[DFT-PBEsol] Sr5Ti4O13 in the Ruddlesden-Popper structure with 4 substitutional Ca on the Sr sublattice per 2-formula-unit cell, lowest-energy ordering found, zero-stress cell, space group C2221, in-plane axes of the ideal RP cell labeled a ≤ b, single domain at 0 K under fixed strain (remark: the same calculation in r2SCAN+rVV10 missed its lab check; a very soft mode makes the permittivity uncertain along one axis; functionals disagree over twofold along one direction): average static dielectric constant = 467, static k-value in the a direction = 670, static permittivity εb = 670, εc(0) = 53.7
[r²SCAN+rVV10 with PBEsol's Born charges and ε∞] SrTiO3/SrHfO3 superlattice (perovskite structure, (001) orientation), 2 and 2 cation planes in turn, stress-free, space group Pmc21, pseudocubic axes a ≤ b, single domain at 0 K and fixed strain (remark: this method missed its lab check; the cell is polar, so this may be a frozen ferroelectric's response; omits the quantum motion that keeps real SrTiO3 non-polar): average static dielectric constant = 37.1, out-of-plane static dielectric constant = 42.3, static k-value in the a direction = 34.5, static permittivity εb = 34.5, εc(0) = 42.3
[DFT-r2SCAN] Hf0.25Zr0.75O2:Y (Pca2₁, 6.25% cation-site substitution, 1.56% of O sites vacant for charge balance), fully relaxed Zr23Hf7Y2O63 supercell, one special quasi-random structure: orientationally averaged static dielectric constant, clamped cell = 24.8, static dielectric constant for E ∥ a (long axis), clamped cell = 21.2, static dielectric constant along b at fixed strain = 26.2, ε33^S (static, polar axis c) = 27.1
[DFT-HSE06] tetragonal (P42/nmc) ZrO2 with Si on 3.12% of the cation sites and Sn on 3.12% of the cation sites, stress-free, one quasi-random Zr30SiSnO64 cell (remark: the same calculation in r2SCAN+rVV10 missed its lab check): orientationally averaged static dielectric constant, clamped cell = 49.9, minimum principal static dielectric constant (clamped, constant strain) = 19.1, ε2^S (static, ε1^S ≤ ε2^S ≤ ε3^S, principal values) = 62.3, ε_max^S (static, largest principal value) = 68.3